Computed values

Compound	Space group	System	Theory	Density of states within about 0.4 eV of the Fermi level [states/eV per atom]
TiSnSe4	P2/m	Bi substituting for Se (next to 1 Sn and 2 Ti), 1 in 16	LDA	0.295
LaRh<sub>3</sub>B<sub>2</sub>	P6/mmm	neutral La-on-Rh antisite (La<sub>Rh</sub>), 36-atom cell	r2SCAN	0.366
ordered Zr<sub>0.5</sub>Ti<sub>0.5</sub>Ge	Pmma	neutral Ge-on-Zr antisite (Ge<sub>Zr</sub>), 32-atom cell	BLYP	0.586
TaNbCN	R3m	substitutional O impurity at the N site (O<sub>N</sub>), 14.3% O	PBEsol	0.316
HfTaSi<sub>2</sub>	P4/mmm	neutral Si vacancy (V<sub>Si</sub>) (next to 4 Hf and 2 Ta), 32-atom cell	optB88-vdW	0.466
NiAs-type PtSn	-	substitutional Ag impurity at the Pt site (Ag<sub>Pt</sub>), 6.25% Ag	r2SCAN	0.365
B11 TiAg	P4/nmm	substitutional In impurity at the Ag site (In<sub>Ag</sub>), 12.5% In	LDA	0.620
ThSb<sub>2</sub>	Cmme	under +1.5% of biaxial strain in the (110) plane	r2SCAN+rVV10	0.401